We ran DSH on SrPt₄P₆ (No. 15) and found that its calculated widest band gap in the vicinity of the Fermi level is 0.633 eV and its calculated energy of the lowest unoccupied state relative to the highest occupied state is 0.633 eV.